First-principles data

1. trigonal SrCrAsO6 (P312), at T = 600 K: r2SCAN+U 100 × F_cubic/F_harmonic at classical thermal displacements 19, four-phonon share of heat-carrying phonon scattering in per cent 8, percentage of lattice thermal conductivity from wave-like tunnelling 24
2. monoclinic Ca2VN3 (C2/c), at T = 300 K: r2SCAN meta-GGA 100 × F_cubic/F_harmonic at classical thermal displacements 13, four-phonon share of heat-carrying phonon scattering in per cent 9, percentage of lattice thermal conductivity from wave-like tunnelling 18
3. rhombohedral KSmS2 (R-3m), at T = 300 K: r2SCAN+rVV10 100 × F_cubic/F_harmonic at classical thermal displacements 20, four-phonon share of heat-carrying phonon scattering in per cent 7, percentage of lattice thermal conductivity from wave-like tunnelling 2
4. monoclinic MnAuO3 (P21/m), at T = 300 K: r2SCAN+U 100 × F_cubic/F_harmonic at classical thermal displacements 14, four-phonon share of heat-carrying phonon scattering in per cent 5, percentage of lattice thermal conductivity from wave-like tunnelling 1
5. rhombohedral CuNiF6 (R-3), at T = 600 K: r2SCAN+U 100 × F_cubic/F_harmonic at classical thermal displacements 27, four-phonon share of heat-carrying phonon scattering in per cent 13, percentage of lattice thermal conductivity from wave-like tunnelling 11
6. Nd3AgSiS7 (P63), at 600 K: r2SCAN meta-GGA 100 × F_cubic/F_harmonic at classical thermal displacements 24, four-phonon share of heat-carrying phonon scattering in per cent 11, percentage of lattice thermal conductivity from wave-like tunnelling 21
7. rock-salt cadmium(II) oxide, at T = 300 K: r2SCAN meta-GGA 100 × F_cubic/F_harmonic at classical thermal displacements 22, four-phonon share of heat-carrying phonon scattering in per cent 21, percentage of lattice thermal conductivity from wave-like tunnelling 2
8. half-Heusler LaPdBi, at T = 600 K: r2SCAN+rVV10 100 × F_cubic/F_harmonic at classical thermal displacements 24, four-phonon share of heat-carrying phonon scattering in per cent 20, percentage of lattice thermal conductivity from wave-like tunnelling 5
9. dolomite-type SrSn(BO3)2, at T = 300 K: r2SCAN meta-GGA 100 × F_cubic/F_harmonic at classical thermal displacements 14, four-phonon share of heat-carrying phonon scattering in per cent 7, percentage of lattice thermal conductivity from wave-like tunnelling 3
10. monoclinic AgZnNi2F8 (C2/m), at T = 300 K: r2SCAN+U 100 × F_cubic/F_harmonic at classical thermal displacements 21, four-phonon share of heat-carrying phonon scattering in per cent 13, percentage of lattice thermal conductivity from wave-like tunnelling 12
11. triclinic Er2Cu(SO4)2(TeO3)2 (P-1), at T = 300 K: r2SCAN meta-GGA 100 × F_cubic/F_harmonic at classical thermal displacements 13, four-phonon share of heat-carrying phonon scattering in per cent 15, percentage of lattice thermal conductivity from wave-like tunnelling 13
12. monoclinic MnRh2Te2Se2 (C2/m), at T = 300 K: r2SCAN meta-GGA 100 × F_cubic/F_harmonic at classical thermal displacements 19, four-phonon share of heat-carrying phonon scattering in per cent 6, percentage of lattice thermal conductivity from wave-like tunnelling 4
13. orthorhombic SrAl2SiO3N2 (P212121), at T = 300 K: r2SCAN meta-GGA 100 × F_cubic/F_harmonic at classical thermal displacements 13, four-phonon share of heat-carrying phonon scattering in per cent 12, percentage of lattice thermal conductivity from wave-like tunnelling 24
14. trigonal BaTiTeO6 (P-31c), at T = 300 K: r2SCAN meta-GGA 100 × F_cubic/F_harmonic at classical thermal displacements 14, four-phonon share of heat-carrying phonon scattering in per cent 6, percentage of lattice thermal conductivity from wave-like tunnelling 5
15. rhombohedral YCuF6 (R-3), at T = 300 K: r2SCAN meta-GGA 100 × F_cubic/F_harmonic at classical thermal displacements 20, four-phonon share of heat-carrying phonon scattering in per cent 15, percentage of lattice thermal conductivity from wave-like tunnelling 11
16. rhombohedral NaSr3TaO6 (R-3c), at T = 300 K: r2SCAN meta-GGA 100 × F_cubic/F_harmonic at classical thermal displacements 17, four-phonon share of heat-carrying phonon scattering in per cent 7, percentage of lattice thermal conductivity from wave-like tunnelling 10